{"compound": "tetragonal Pt5InPb", "space_group": "No. 123", "method": "PBEsol", "volume [Å³ per atom]": 17.8}